Calculated properties

compound  symmetry  system  functional  remark  result
rhenium (Re)  #194  vanadium on a rhenium site at an I2-type (0001) stacking fault  PBEsol on r2SCAN geometries  not checked against measurements  segregation energy (on the site nearest the fault plane, negative if bound) -0.327 eV
gas-phase oxidative addition Ru(cod)(CO)2 + HCl → RuH(cod)Cl(CO)2  -  cod: 1,5-cyclooctadiene  r2SCAN-D4 on a saddle from the learned potential OrbMol-v2  not checked against measurements; DFT didn't confirm this saddle  transition-state electronic energy relative to the separated reactants (singlet path, step 2 of 2) -22.7 kJ/mol
cubic boron arsenide  #216  Ar diffusing interstitially, path: the lowest for long-range travel, charge 0  r²SCAN  not checked against measurements  lowest principal value of the saddle's elastic dipole less the ground state's orientation average (positive if it expands the crystal) -4.0 eV; middle principal value of the saddle's elastic dipole less the ground state's orientation average (positive if it expands the crystal) -2.8 eV; highest principal value of the saddle's elastic dipole less the ground state's orientation average (positive if it expands the crystal) 19.7 eV
α-cristobalite SiO2(101) with a single-silanol density of 4.9 nm⁻²  -  reaction O-Ti(C5H5)(NMe2)2* + H2O → O-Ti(C5H5)(NMe2)(OH)* + HNMe2 (co-reactant's ligand exchange; following O-H* + TiCp(NMe2)3 → O-Ti(C5H5)(NMe2)2* + HNMe2; the grafted Ti is bonded to one O of the surface), 1.63 nm² cell  transition-state theory on HSE06-D3(BJ)//r2SCAN+rVV10  r2SCAN+rVV10 missed its lab check on barriers; a higher saddle may lie on the way; a lower path may exist  log10 of the rate of crossing the barrier in s⁻¹ (from the gas at 1 Torr, per free site, 100 °C) -1.3; log10 of the rate of crossing the barrier in s⁻¹ (from the gas at 1 Torr, per free site, 200 °C) -0.6; log10 of the rate of crossing the barrier in s⁻¹ (from the gas at 1 Torr, per free site, 300 °C) -0.2; log10 of the rate of crossing the barrier in s⁻¹ (from the gas at 1 Torr, per free site, 400 °C) 0.2; log10 of the rate constant of crossing the barrier in s⁻¹ (from the adsorbed state, 100 °C) 0.5; log10 of the rate constant of crossing the barrier in s⁻¹ (from the adsorbed state, 200 °C) 3.1
vanadium aluminum carbide (V2AlC)  #194  Cl bound to the Al vacancy, Cl next to 3 V  RPBE on rescaled r2SCAN geometries  not checked against measurements  binding energy of interstitial Cl to the vacancy (positive if they attract, without zero-point energy) 3.65 eV; binding energy of interstitial Cl to the vacancy (positive if they attract, with zero-point energy from r2SCAN) 3.67 eV
CF2 adsorbed on Si(100)-(2×1), with one Br on each dimer atom  -  coverage 0.85 per nm², intact  r2SCAN+rVV10  not checked against measurements; at best metastable, as a reacted form is lower in r2SCAN+rVV10  adsorption energy (negative if bound) -0.17 eV
surface reaction CHCHO_ads → C2H2_ads + O_ads on single-crystal Ir(100)  -  -  RPBE//rev-vdW-DF2  -  activation barrier from the adsorbed reactant 0.91 eV
reactant complex of the gas-phase protolysis MoH2(EtCp)2 + CH3OH → MoH(CH3O)(EtCp)2 + H2  -  singlet  r2SCAN-D4//ωB97X-D3(BJ)  not checked against measurements  enthalpy at 298 K relative to the separated reactants -30.7 kJ/mol
hydroxylated m-HfO2(001) slab with 7.6 bridge-bonded OH per nm² of surface  -  intact adsorbed MoF6, coverage 0.95 per nm²  r2SCAN on r2SCAN+rVV10 geometries  at best metastable, as a reacted form is lower  shift of the vacuum level by the adsorbate (relative to the adsorbate-free surface) 0.99 eV
substitutional Na on the Ni site in amorphous Ni55W45  -  mean over sites  RPBE on r2SCAN geometries  not checked against measurements; a learned potential made the glass  substitution energy (against bulk Na and bulk Ni) 3.32 eV
tantalum (Ta)  #229  Ga_Ta defect  r²SCAN  the same calculation in PBEsol missed its lab check  isotropic principal value of the elastic dipole (positive if it expands the crystal) -3.4 eV
magnesium oxide (MgO)  -  N_O-N_O associate, charge -1, spin 1/2, about D2h symmetry, nucleus: O with 6 Mg at 2.10 to 2.13 Å, 3.01 Å from the atom with the most spin, mean of 2 alike  HSE  -  isotropic ¹⁷O hyperfine coupling a -6.63 MHz; axial ¹⁷O hyperfine coupling b (A∥ = a + 2b) -3.37 MHz; quadrupole coupling eQVzz/h of ¹⁷O -0.21 MHz; field-gradient asymmetry η 0.06; net spin on the atom (in its Voronoi cell) 0.019 electrons; net s spin on the atom (in its PAW sphere) 0.001 electrons
gallium phosphide (GaP)  -  Ru_Ga defect, charge -1, spin 1, about C3v symmetry, nucleus: P with 4 Ga at 2.35 to 2.37 Å, 5.95 Å from the atom with the most spin, mean of 6 alike  r2SCAN on HSE06 geometries  the ground state is unsure  net spin on the atom (in its Voronoi cell) 0.025 electrons
a 5-atom Fe cluster on β-Si3N4(10-10) with 4.5 NH2 and 4.5 NH per nm²  -  lowest form found, unreacted with the surface  GGA-PBEsol  the same calculation in r2SCAN+rVV10 missed its lab check; may include a change of the surface itself; rests on an intact structure that is metastable against reacting with the surface  binding energy per atom against isolated adatoms (positive if bound) 2.32 eV
first transition state for Ta–O bond cleavage in TaO(OH)2-OTaO(OH)2 (Ta2O5 cluster model) by NH3 in water  -  3 further explicit waters, etchant at 1 mol/L, a path on which the metal first binds the new group; at this point: Ta-N forms and H transfer  B3LYP-D4/C-PCM  -  Ta-O distance (bond to the leaving group) 2.107 Å; magnitude of the imaginary frequency 131 cm-1; Ta-N distance (forming bond) 3.085 Å; angle between the forming bond and the bond to the leaving group 63 degrees
polar orthorhombic Hf0.5Zr0.5O2 (space group Pca2₁)  -  clamped to the polar phase's (101) plane at -2% biaxial strain, in its own lowest orientation, one quasi-random Hf16Zr16O64 cell  r²SCAN  not checked against measurements  energy relative to the polar Pca21 film 0.0 meV per formula unit